Computed values

Q: What does r²SCAN give for Nb14CoAl6C7 (P63/m) (remark: the magnetic order is undecided)?
A: The maximum local magnetic moment is 1.99 μB, the net magnetization is 0.00 T, the magnitude of the spin polarisation of the Fermi-level density of states is 0.00 % and the energy of the lowest non-ferromagnetic order relative to the ferromagnetic state is 0.0 meV per magnetic atom.